{"formula": "hexagonal YAgSn", "sg": "P63mc, no. 186", "case": "+3.6% biaxial strain in the (0001) plane", "xc": "DFT (r2SCAN)", "strain perpendicular to the (0001) plane [%]": -2.104}
{"formula": "trigonal strontium metaniobate (SrNb2O6)", "sg": "P-31m, no. 162", "case": "-0.8% biaxial strain in the (0001) plane", "xc": "hybrid DFT (HSE06)", "strain perpendicular to the (0001) plane [%]": 0.805}
{"formula": "rhombohedral LiAg2PCl6", "sg": "R3, no. 146", "case": "-3% biaxial strain in the (0001) plane", "xc": "HSE06+D3", "strain perpendicular to the (0001) plane [%]": 4.018}
{"formula": "rhombohedral Mg2ZrPbO6", "sg": "R3, no. 146", "case": "+1% biaxial strain in the (0001) plane", "xc": "hybrid DFT (HSE06)", "strain perpendicular to the (0001) plane [%]": -0.735}
{"formula": "trigonal Sn4TeS7", "sg": "P3m1, no. 156", "case": "-1.5% biaxial strain in the (0001) plane", "xc": "r2SCAN+D3(BJ)", "strain perpendicular to the (0001) plane [%]": 1.230}
{"formula": "trigonal Hg3ZnS2Te2", "sg": "P3m1, no. 156", "case": "-2.4% biaxial strain in the (0001) plane", "xc": "DFT (r2SCAN)", "strain perpendicular to the (0001) plane [%]": 1.807}
{"formula": "hexagonal vanadium ditelluride (VTe2)", "sg": "P63mc, no. 186", "case": "+1.5% biaxial strain in the (0001) plane", "xc": "rev-vdW-DF2", "strain perpendicular to the (0001) plane [%]": -2.079}
{"formula": "trigonal AlBN2", "sg": "P3m1, no. 156", "case": "+1.5% biaxial strain in the (0001) plane", "xc": "DFT-PBEsol", "strain perpendicular to the (0001) plane [%]": -0.548}
{"formula": "trigonal MnFe2Co4Pt2", "sg": "P3m1, no. 156", "case": "+1% biaxial strain in the (0001) plane", "xc": "DFT-PBEsol", "strain perpendicular to the (0001) plane [%]": -0.691}
{"formula": "LiNbO3-type magnesium titanate", "case": "-2% biaxial strain in the (0001) plane", "xc": "hybrid DFT (HSE06)", "strain perpendicular to the (0001) plane [%]": 1.414}
{"formula": "rhombohedral GST124 (GeSb2Te4)", "sg": "R-3m, no. 166", "case": "+3% biaxial strain in the (0001) plane", "xc": "DFT (r2SCAN)", "strain perpendicular to the (0001) plane [%]": -3.982}
{"formula": "trigonal TiZr3SSe7", "sg": "P3m1, no. 156", "case": "+3.6% biaxial strain in the (0001) plane", "xc": "HSE06+D3", "strain perpendicular to the (0001) plane [%]": -1.430}
{"formula": "trigonal MgMoF6", "sg": "P-31c, no. 163", "case": "+0.8% biaxial strain in the (0001) plane", "xc": "hybrid DFT (HSE06)", "strain perpendicular to the (0001) plane [%]": -0.286}
{"formula": "PtMo2Se2Te4", "sg": "P-6m2", "case": "-2% biaxial strain in the (0001) plane", "xc": "r2SCAN+rVV10", "strain perpendicular to the (0001) plane [%]": 1.517}
{"formula": "trigonal Sn2ZnCdTe4", "sg": "P3m1, no. 156", "case": "+1% biaxial strain in the (0001) plane", "xc": "r2SCAN+rVV10", "strain perpendicular to the (0001) plane [%]": -0.555}
{"formula": "delta-AuSn", "sg": "P63/mmc, no. 194", "case": "+1% biaxial strain in the (0001) plane", "xc": "DFT (r2SCAN)", "strain perpendicular to the (0001) plane [%]": -0.614}